First-principles data

At the rSCAN level, Al1 B1 Ga1 P3 [P3m1, no. 156] (+0.75% biaxial strain in the (0001) plane) shows an energy difference ΔE with respect to the unstrained lattice of 1.236 meV per atom and an average in-plane normal stress (+ tensile, − compressive) of 1.569 GPa.
According to DFT-PBEsol, SrCa3Rh [Pm-3m] has a volume of 35 Å3/atom.
According to DFT-PBEsol, Cs2 Se3 Ti1 [Cmcm, no. 63] (+2% biaxial strain in the (010) plane) has an energy difference ΔE with respect to the unstrained lattice of 3.399 meV per atom and an average in-plane normal stress (+ tensile, − compressive) of 0.782 GPa.
In the lab, unstrained Cd1 K2 S4 Sn1 (monoclinic) shows a band gap of 2.2 eV. According to DFT-HSE06, Cd1 K2 S4 Sn1 [C2, no. 5] (+0.8% uniaxial strain along [010]) has a theoretical band-gap energy of 3.0 eV.
At the PET-OMat-S (machine-learned potential) level, Ga3 Ge1 Sr2 [Pmm2, no. 25] (remark: without LO-TO splitting) shows a maximum zone-center phonon frequency (no LO-TO splitting) of 243 cm^-1.
Experimentally, ScCu2In (Fm-3m) has a = 6.362 Å (MnCu2Al type). According to DFT-r2SCAN, Heusler ScCu₂In has a density of 7.401 g/cc, a mean nearest-neighbor separation of 2.755 Å, a lattice parameter a of 6.362 Å and an average distance from the Sc site to its 8 nearest neighbors of 2.755 Å.
According to DFT (LDA), Hf1 Ti2 Zn1 [I4/mmm, no. 139] (on the lattice of Ti2NbZn) has a density of states within about 0.2 eV of the Fermi energy of 0.736 states/eV per atom and an avg. Fermi velocity vF of 2.608 10⁵ m/s.
At the PET-MAD-S 1.6 (machine-learned potential) level, Cd2 Pb1 S2 Se1 [Cmc2₁, no. 36] shows an E_form of -0.7 eV per atom.